Simulation summary

Ir(CH2CHCH2)(CO)3 adsorbed on Ir(211) precovered with 2.2 CH2CHCH2 per nm², 1.82 nm² cell / rev-vdW-DF2 (remark: it may split as it lands) / d_min(Ir_ads-Ir_surf) 2.62 Å / shortest C–Ir bond length between adsorbate and surface 1.97 Å / max. C-C bond length (adsorbate) 1.50 Å / longest Ir–C bond in the adsorbed species 2.18 Å / longest C–O bond in the adsorbed species 1.19 Å